{"compound": "LiSr4TaNb2O12", "space_group": "I4/mmm", "method": "DFT-r2SCAN", "volume [Å³ per atom]": 13}
{"compound": "C12H8AgN5Se3", "space_group": "C2", "method": "HSEsol", "calculated band gap [eV]": 1.2}
{"compound": "Ti3NbCoAl5", "space_group": "P4mm", "method": "DFT-r2SCAN", "volume [Å³ per atom]": 15}
{"compound": "Hf2V3Co", "space_group": "R-3m", "system": "at 10 GPa", "method": "DFT (LDA)", "density of states within about 0.2 eV of the Fermi level [states/eV per atom]": 0.846}
{"compound": "CoPtAs", "space_group": "F-43m", "system": "same cell size and shape as CoNiAs", "method": "DFT-r2SCAN", "density of states within about 0.2 eV of the Fermi level [states/eV per atom]": 0.460, "mean Fermi velocity [10⁵ m/s]": 4.877, "spin polarisation near the Fermi level [%]": 55.16, "shear modulus (Hill average) [GPa]": 40.09, "Young's modulus (Hill average) [GPa]": 116.0, "elastic constant C11 [GPa]": 388.0}
{"compound": "Sr4TiCoO8", "space_group": "Cmmm", "system": "at 4 GPa", "method": "DFT-r2SCAN", "density [g/cm³]": 5.459, "mean distance to the nearest neighbour [Å]": 2.064, "change in volume [%]": -2.702}
{"compound": "Ti3Ru4", "space_group": "I4/mmm", "method": "BEEF-vdW", "volume [Å³ per atom]": 15}
{"compound": "ScIn2Al2N5", "space_group": "R3m", "system": "ordered, space group R3m, 10% unlike pairs", "method": "DFT-r2SCAN", "density [g/cm³]": 4.984, "mean distance to the nearest neighbour [Å]": 1.996, "lattice constant a [Å]": 3.335, "lattice constant c [Å]": 82.74}
{"compound": "Cd5Zn2Se7", "space_group": "R3m", "method": "optPBE-vdW", "mean electron mass [electron masses]": 0.06}
{"compound": "Hf2RuAl3", "space_group": "P63/mmc", "method": "DFT-r2SCAN", "density of states within about 0.4 eV of the Fermi level [states/eV per atom]": 0.675}
{"compound": "HfFe2In", "space_group": "P4/mmm", "method": "WC", "density of states within about 0.2 eV of the Fermi level [states/eV per atom]": 1.020, "mean Fermi velocity [10⁵ m/s]": 1.723, "spin polarisation near the Fermi level [%]": -75.52, "largest spin moment on one atom [μB]": 0.681}
{"compound": "KAgCl3", "space_group": "R-3c", "system": "started as R-3c", "method": "vdW-DF-C09", "energy of formation [eV per atom]": -1.3}